PET-MAD-S 1.6 (machine-learned potential) run on NbTa3 [P42/mmc] finished: ΔHf = 0.00 eV atom⁻¹
DFT (LDA) run on Lu2B2O4SeS [Cm] (remark: doubtful: it includes the strain energy of another functional's geometry) finished: ΔHf = -2.67 eV atom⁻¹
WC run on KLiMgTe2 [I-4m2] finished: ΔHf = -1.01 eV atom⁻¹
MS-PBEl run on In3AlP3As [Cm] (remark: doubtful: it includes the strain energy of another functional's geometry) finished: ΔHf = -0.32 eV atom⁻¹
DFT-HSE06 run on Sr2GaGe [Amm2] (remark: doubtful: it includes the strain energy of another functional's geometry) finished: ΔHf = -0.57 eV atom⁻¹
DFT-PBEsol run on Li4Ba2Ca2Sb3As [Cm] (remark: doubtful: it relaxed to a cell whose proportions differ from the given one's by over 8%) finished: ΔHf = -0.99 eV atom⁻¹
r²SCAN+rVV10 run on TaIr4Al5 [P4/mmm] (remark: doubtful: it includes the strain energy of another functional's geometry) finished: ΔHf = -0.90 eV atom⁻¹
DFT-PBEsol run on AgInSn2 [Pmm2] finished: ΔHf = 0.03 eV atom⁻¹
r²SCAN+D4 run on Al5P3Bi2 [R3m] finished: ΔHf = -0.30 eV atom⁻¹
DFT-PBEsol run on TiAuIn [P63/mmc] finished: ΔHf = -0.30 eV atom⁻¹
SCAN+rVV10 run on Sc2ZrGaO [P4/mmm] finished: ΔHf = -1.58 eV atom⁻¹
vdW-DF-cx run on Zr2MoAu [P4/mmm] finished: ΔHf = -0.37 eV atom⁻¹